Relaxed structures from a DFT study of a Ga dangling bond (backed by three N) near the interface of SiO2 on the polar faces of GaN

They can include metastable forms and reference structures, such as a clean host or a free molecule. Learned potentials proposed many of the starting structures, and made any amorphous part.

A reaction's end (ClGa79H7N75O74Si33), relaxed in HSE06:
269
Lattice="11.4786 0 0 -0.4415 11.4701 0 0.483 -0.349 25.1699" pbc="T T T"
N 2.289 8.838 0.425
N 8.443 7.201 0.495
N 4.577 11.098 0.595
N 9.361 4.176 0.683
N 6.234 4.87 0.733
N 3.211 5.722 0.695
N 0.103 6.47 0.697
N 5.398 7.997 0.672
N 1.866 0.445 0.842
N 0.99 3.456 0.834
N 10.689 9.55 0.808
N 7.697 10.338 0.832
N 10.291 1.181 0.896
N 7.173 1.912 0.888
N 4.091 2.71 0.957
Ga 7.995 5.427 1.249
Ga 1.865 7.047 1.244
Ga 10.236 7.722 1.236
Ga 4.058 9.332 1.204
Ga 3.699 0.869 1.333
Ga 11.103 4.728 1.341
Ga 7.179 8.534 1.315
Ga 1.006 10.072 1.3
Ga 6.738 0.1 1.377
Ga 8.95 2.423 1.417
Ga 2.744 3.985 1.416
Ga 4.981 6.19 1.357
Ga 0.542 1.692 1.484
Ga 5.86 3.174 1.513
Ga 9.433 10.876 1.47
N 8.028 5.48 3.237
N 1.873 7.023 3.224
N 10.22 7.753 3.22
N 4.067 9.295 3.201
N 6.724 0.101 3.333
N 3.654 0.869 3.31
N 2.74 3.959 3.347
N 11.116 4.705 3.296
N 4.961 6.236 3.297
N 7.162 8.515 3.265
N 0.993 10.042 3.259
N 0.552 1.657 3.402
N 8.915 2.42 3.365
N 5.841 3.174 3.424
N 9.385 10.821 3.39
Ga 1.886 0.35 3.93
Ga 9.341 4.221 3.935
Ga 3.19 5.749 3.928
Ga 0.091 6.505 3.875
Ga 8.478 7.24 3.922
Ga 5.387 8.028 3.909
Ga 2.324 8.79 3.904
Ga 10.707 9.516 3.918
Ga 4.516 11.056 3.941
Ga 10.248 1.147 3.988
Ga 7.158 1.881 3.997
Ga 4.056 2.658 3.978
Ga 0.972 3.457 3.968
Ga 6.287 4.977 3.969
Ga 7.605 10.293 3.955
N 0.092 6.5 5.843
N 1.865 0.339 5.876
N 10.23 1.127 5.926
N 7.132 1.888 5.934
N 4.046 2.661 5.926
N 0.965 3.436 5.897
N 9.327 4.217 5.88
N 6.269 4.971 5.917
N 3.2 5.732 5.873
N 8.468 7.245 5.885
N 5.393 8.019 5.881
N 2.324 8.789 5.862
N 10.7 9.519 5.866
N 7.593 10.291 5.909
N 4.511 11.057 5.902
Ga 3.617 0.862 6.523
Ga 0.544 1.627 6.482
Ga 8.901 2.427 6.512
Ga 2.726 3.96 6.525
Ga 11.102 4.71 6.477
Ga 1.87 7.002 6.473
Ga 10.233 7.756 6.52
Ga 0.974 10.033 6.517
Ga 9.373 10.783 6.517
Ga 6.716 0.099 6.555
Ga 5.817 3.188 6.552
Ga 8.019 5.478 6.58
Ga 4.953 6.243 6.557
Ga 7.153 8.515 6.558
Ga 4.08 9.281 6.552
N 0.536 1.597 8.409
N 8.88 2.428 8.439
N 11.087 4.688 8.406
N 1.889 6.998 8.402
N 6.715 0.104 8.514
N 3.596 0.863 8.473
N 5.793 3.195 8.507
N 2.696 3.966 8.47
N 7.994 5.471 8.545
N 4.958 6.24 8.525
N 10.22 7.746 8.479
N 7.158 8.518 8.526
N 4.092 9.283 8.532
N 0.96 10.016 8.474
N 9.385 10.759 8.468
Ga 10.215 1.126 8.968
Ga 0.906 3.39 9.024
Ga 0.121 6.466 8.981
Ga 1.83 0.328 9.11
Ga 7.129 1.917 9.114
Ga 4.007 2.67 9.07
Ga 9.343 4.191 9.121
Ga 3.182 5.745 9.136
Ga 2.291 8.756 9.088
Ga 4.494 11.105 9.119
Ga 6.234 4.953 9.243
Ga 8.467 7.242 9.198
Ga 5.425 7.993 9.199
Ga 10.702 9.493 9.176
Ga 7.626 10.306 9.153
N 10.163 1.131 10.846
N 0.197 6.455 10.849
N 3.93 2.687 10.997
N 0.83 3.322 10.953
N 2.334 8.758 11.029
N 1.802 0.29 11.066
N 7.092 1.936 11.051
N 9.344 4.185 11.066
N 3.196 5.733 11.087
N 7.681 10.345 11.1
N 4.453 11.139 11.122
N 8.459 7.237 11.179
N 5.44 8.027 11.233
N 10.738 9.424 11.243
N 6.196 4.939 11.258
Ga 4.075 9.315 11.443
Ga 2.591 3.952 11.515
Ga 0.397 1.509 11.585
Ga 8.892 2.388 11.63
Ga 11.125 4.767 11.611
Ga 6.734 0.153 11.682
Ga 3.535 0.959 11.71
Ga 5.705 3.107 11.741
Ga 10.308 7.526 11.664
Ga 9.493 10.871 11.653
Ga 8.01 5.414 11.811
Ga 1.848 6.977 11.752
Ga 1.054 9.976 11.831
Ga 7.236 8.607 11.889
Ga 4.889 6.239 11.97
O 10.58 6.076 13.036
O 10.974 0.349 13.135
O 5.094 2.308 13.294
H 1.633 7.153 13.259
O 6.665 -0.093 13.44
O 2.567 1.139 13.449
O 9.015 2.077 13.412
Cl 1.541 4.219 13.453
O 8.213 5.278 13.612
O 1.689 9.995 13.598
O 7.409 9.01 13.672
H 2.323 0.229 13.761
O 4.744 6.352 13.806
Si 9.883 1 14.222
H 2.838 1.717 14.193
Si 9.631 5.609 14.282
Si 7.113 10.44 14.387
O 8.542 11.201 14.717
Si 5.082 2.58 14.875
O 3.208 8.117 14.923
Si 2.473 9.546 14.957
O 6.08 3.83 15.066
O 10.259 4.35 15.074
O 3.618 10.69 15.081
Si 3.978 6.708 15.186
O 3.533 2.961 15.312
O 9.652 6.891 15.281
O 10.66 1.755 15.433
O 2.875 5.557 15.537
O 6.189 10.352 15.731
O 5.482 1.305 15.776
Si 10.938 3.243 16.038
Si 4.833 11.183 16.035
O 1.046 3.513 16.064
Si 2.569 4.058 16.07
O 7.453 5.924 16.133
O 1.506 9.601 16.235
Si 6.849 4.423 16.336
Si 8.605 7.03 16.49
O 4.876 6.863 16.576
O 8.258 8.604 16.7
O 7.938 3.342 16.814
O 10.536 9.971 16.911
O 5.739 4.564 17.501
Si 0.538 9.642 17.507
Si 9.063 9.734 17.549
O 10.358 3.33 17.562
O 2.917 4.093 17.625
O 4.359 10.908 17.55
O 8.163 11.061 17.774
Si 5.349 6.075 17.944
O 9.207 6.558 17.916
Si 8.844 3.254 18.159
O 0.571 8.212 18.289
O 1.016 10.83 18.517
O 6.686 6.601 18.745
O 8.586 1.896 18.975
Si 2.875 4.935 18.986
O 4.138 5.963 19.004
Si 4.952 -0.11 19.094
Si 8.072 0.374 19.11
O 8.401 4.467 19.149
Si 8.205 6.08 19.104
O 9.419 9.247 19.056
O 1.546 5.848 19.158
O 6.49 0.311 19.286
O 4.076 1.237 19.33
Si 1.046 7.333 19.573
Si 1.274 -0.073 20.034
O 4.069 10.091 20.026
O 2.99 3.754 20.067
O 1.704 1.474 20.234
O 2.297 8.11 20.23
Si 3.18 2.173 20.317
Si 9.525 10.152 20.399
O 8.237 11.118 20.431
O 10.774 11.17 20.442
O 8.661 6.72 20.5
O 11.3 7.132 20.637
Si 2.905 9.424 20.948
O 1.742 10.543 21.054
Si 9.865 7.409 21.327
O 9.649 9.004 21.513
O 3.956 2.207 21.725
O 5.36 0.043 22.341
O 3.251 8.953 22.471
Si 4.83 1.464 22.833
O 9.712 6.779 22.84
O 5.733 8.942 23.396
O 4.936 4.488 23.475
O 11.059 4.573 23.529
O 2.333 5.023 23.543
O 1.147 7.618 23.485
O 6.027 2.233 23.611
O 9.775 2.222 23.6
O 8.363 4.41 23.614
O 6.984 6.558 23.636
O 1.113 1.166 23.729
O 7.775 -0.258 23.807
O 4.271 6.905 23.788
O 8.314 8.631 23.799
Si 2.292 8.685 23.772
O 9.895 10.647 23.834
Ga 5.594 10.676 23.777
Ga 0.767 5.875 23.909
Si 8.536 7.049 23.924
O 1.619 10.173 23.872
O 3.693 0.988 23.959
Si 9.785 3.759 24.029
Ga 6.604 4.002 23.957
Ga 10.844 0.886 24.093
Si 3.78 5.373 24.068
Si 5.737 7.541 24.072
Si 8.43 10.157 24.238
Si 2.297 0.25 24.255
H 7.617 1.527 25.034
H 1.483 3.048 24.982
H 11.119 9.324 24.964
H 4.668 2.385 25.115

A reaction's end (ClGa79H7N75O74Si33), relaxed in HSE06:
269
Lattice="11.4786 0 0 -0.4415 11.4701 0 0.483 -0.349 25.1699" pbc="T T T"
N 2.311 8.849 0.432
N 8.464 7.205 0.507
N 4.606 11.113 0.6
N 9.39 4.184 0.69
N 6.259 4.879 0.737
N 3.237 5.732 0.701
N 0.127 6.477 0.709
N 5.421 8.012 0.678
N 1.019 3.467 0.842
N 10.715 9.56 0.818
N 7.727 10.354 0.844
N 1.894 0.456 0.853
N 10.321 1.189 0.9
N 7.205 1.924 0.891
N 4.122 2.721 0.96
Ga 10.262 7.733 1.245
Ga 4.083 9.348 1.208
Ga 3.729 0.881 1.339
Ga 8.023 5.431 1.258
Ga 1.891 7.058 1.25
Ga 7.206 8.549 1.321
Ga 1.033 10.084 1.311
Ga 6.768 0.114 1.384
Ga 8.983 2.432 1.427
Ga 2.774 3.994 1.421
Ga 11.13 4.736 1.354
Ga 5.01 6.202 1.359
Ga 0.57 1.704 1.492
Ga 5.892 3.185 1.518
Ga 9.463 10.888 1.483
N 8.069 5.489 3.246
N 1.91 7.038 3.229
N 10.257 7.768 3.229
N 4.105 9.311 3.203
N 6.767 0.117 3.341
N 3.692 0.884 3.316
N 11.153 4.717 3.309
N 5.001 6.251 3.299
N 7.202 8.531 3.271
N 1.029 10.06 3.268
N 0.59 1.673 3.409
N 8.96 2.433 3.375
N 5.885 3.186 3.429
N 2.779 3.973 3.353
N 9.425 10.84 3.402
Ga 1.923 0.37 3.939
Ga 3.23 5.766 3.927
Ga 0.129 6.519 3.88
Ga 8.515 7.252 3.927
Ga 5.427 8.044 3.909
Ga 2.363 8.807 3.904
Ga 10.745 9.533 3.929
Ga 4.558 11.072 3.941
Ga 10.292 1.163 4.007
Ga 7.205 1.895 4.008
Ga 4.1 2.674 3.98
Ga 1.011 3.47 3.979
Ga 9.381 4.23 3.954
Ga 6.329 4.99 3.971
Ga 7.648 10.309 3.966
N 0.137 6.516 5.848
N 1.91 0.366 5.886
N 10.29 1.148 5.945
N 7.195 1.905 5.946
N 4.103 2.684 5.926
N 1.014 3.455 5.91
N 9.376 4.223 5.904
N 6.322 4.988 5.919
N 3.25 5.755 5.872
N 8.515 7.258 5.889
N 5.445 8.039 5.878
N 2.373 8.811 5.859
N 10.745 9.543 5.877
N 7.651 10.31 5.921
N 4.567 11.075 5.9
Ga 3.672 0.881 6.51
Ga 0.596 1.651 6.521
Ga 2.778 3.982 6.518
Ga 11.152 4.728 6.492
Ga 5.008 6.263 6.549
Ga 1.917 7.025 6.467
Ga 10.278 7.777 6.52
Ga 4.131 9.299 6.548
Ga 1.023 10.054 6.518
Ga 9.428 10.813 6.547
Ga 6.772 0.116 6.561
Ga 8.962 2.429 6.552
Ga 5.879 3.203 6.551
Ga 8.069 5.492 6.591
Ga 7.205 8.534 6.562
N 3.671 0.888 8.449
N 11.139 4.713 8.426
N 1.94 7.026 8.393
N 6.781 0.123 8.515
N 0.613 1.639 8.461
N 8.959 2.416 8.489
N 5.87 3.209 8.507
N 2.761 3.999 8.461
N 5.026 6.263 8.514
N 10.268 7.773 8.472
N 7.218 8.537 8.528
N 4.151 9.301 8.523
N 1.019 10.041 8.467
N 9.448 10.803 8.499
N 8.051 5.483 8.56
Ga 4.076 2.694 9.033
Ga 0.17 6.505 8.973
Ga 1.923 0.342 9.104
Ga 10.312 1.143 9.08
Ga 7.193 1.923 9.143
Ga 0.981 3.446 9.051
Ga 9.393 4.192 9.132
Ga 3.248 5.784 9.105
Ga 2.349 8.783 9.085
Ga 4.559 11.124 9.102
Ga 6.285 4.967 9.245
Ga 8.525 7.262 9.201
Ga 5.484 8.017 9.197
Ga 10.759 9.521 9.182
Ga 7.687 10.324 9.167
N 0.243 6.505 10.844
N 3.999 2.732 10.948
N 1.949 0.304 11.048
N 10.344 1.149 10.991
N 0.936 3.45 11.008
N 3.274 5.794 11.045
N 2.396 8.783 11.021
N 7.16 1.935 11.09
N 9.389 4.167 11.076
N 7.734 10.354 11.102
N 4.527 11.161 11.084
N 8.517 7.248 11.19
N 5.496 8.048 11.234
N 10.797 9.445 11.19
N 6.233 4.94 11.27
Ga 4.135 9.348 11.438
Ga 2.708 4.034 11.469
Ga 0.618 1.611 11.603
Ga 11.143 4.822 11.567
Ga 10.366 7.579 11.646
Ga 6.796 0.14 11.704
Ga 3.662 1.006 11.7
Ga 8.979 2.364 11.708
Ga 5.751 3.093 11.746
Ga 1.913 7.019 11.724
Ga 9.529 10.843 11.736
Ga 8.053 5.417 11.784
Ga 1.093 10.005 11.826
Ga 7.285 8.624 11.906
Ga 4.943 6.274 11.962
O 10.67 6.002 13.05
O 4.914 2.156 13.227
H 1.757 6.984 13.246
O 2.062 4.336 13.256
O 10.557 -0.173 13.403
O 6.076 11.223 13.419
O 8.912 1.915 13.456
Cl 1.639 1.512 13.629
O 8.239 5.25 13.574
O 1.501 9.671 13.566
H 1.844 3.467 13.664
O 7.402 8.972 13.704
O 4.681 6.337 13.803
H 2.389 4.97 13.955
Si 9.662 0.795 14.349
Si 9.662 5.53 14.25
Si 6.932 10.34 14.456
Si 4.982 2.454 14.833
O 6.082 3.648 14.948
Si 2.304 9.481 14.93
O 10.231 4.212 14.978
O 3.136 8.084 15.01
O 3.393 10.682 15.014
O 8.162 11.24 15.043
Si 3.908 6.684 15.182
O 9.644 6.773 15.292
O 3.546 2.992 15.376
O 2.76 5.476 15.391
O 10.55 1.618 15.46
O 5.385 1.179 15.725
O 5.891 10.124 15.695
O 1.005 3.454 15.877
Si 10.889 3.119 15.969
Si 4.619 11.077 15.994
Si 2.509 3.997 16.091
O 7.372 5.829 16.064
Si 6.794 4.307 16.235
O 1.378 9.543 16.239
Si 8.539 6.914 16.451
O 4.759 6.731 16.592
O 8.173 8.482 16.667
O 7.913 3.281 16.758
O 10.412 9.918 16.916
O 5.651 4.431 17.383
O 10.343 3.272 17.505
Si 0.421 9.613 17.507
Si 8.938 9.636 17.524
O 4.162 10.866 17.527
O 2.738 4.117 17.639
O 7.982 10.917 17.753
Si 5.289 5.919 17.924
O 9.135 6.441 17.879
Si 8.823 3.164 18.098
O 0.482 8.194 18.315
O 0.893 10.81 18.515
O 6.631 6.427 18.72
O 8.554 1.787 18.877
Si 2.775 4.9 19.035
O 4.109 5.825 19.024
O 9.297 9.166 19.039
Si 4.824 -0.122 19.052
Si 7.949 0.301 19.054
O 8.383 4.345 19.129
Si 8.164 5.953 19.082
O 6.362 0.319 19.21
O 1.475 5.84 19.2
O 3.945 1.221 19.301
Si 0.979 7.33 19.593
Si 1.153 -0.134 20.047
O 3.977 10.102 20.027
O 2.843 3.693 20.082
O 2.262 8.072 20.227
O 1.602 1.404 20.295
Si 3.074 2.117 20.338
Si 9.389 10.092 20.37
O 8.099 11.057 20.39
O 10.647 11.102 20.437
O 8.623 6.61 20.472
O 11.241 7.14 20.661
Si 2.835 9.401 20.945
O 1.62 10.462 21.052
Si 9.782 7.366 21.311
O 9.492 8.949 21.492
O 3.916 2.17 21.71
O 5.371 0.046 22.338
O 3.231 8.947 22.459
Si 4.829 1.466 22.819
O 9.672 6.757 22.832
O 5.733 8.954 23.399
O 4.951 4.504 23.474
O 11.072 4.588 23.532
O 1.145 7.63 23.509
O 6.027 2.248 23.582
O 9.802 2.227 23.607
O 8.376 4.405 23.626
O 2.35 5.035 23.551
O 6.985 6.561 23.649
O 1.135 1.174 23.738
O 7.8 -0.252 23.811
O 4.279 6.921 23.798
O 8.317 8.632 23.834
Si 2.3 8.691 23.782
O 9.918 10.646 23.834
Ga 5.616 10.692 23.776
Ga 0.783 5.882 23.92
Si 8.535 7.049 23.942
O 1.638 10.183 23.886
O 3.714 0.994 23.967
Si 9.805 3.764 24.037
Ga 6.616 4.007 23.957
Ga 10.867 0.886 24.097
Si 3.796 5.386 24.075
Si 5.746 7.556 24.079
Si 8.453 10.163 24.249
Si 2.318 0.259 24.268
H 7.658 1.538 25.038
H 1.51 3.06 24.991
H 11.145 9.335 24.974
H 4.699 2.392 25.117
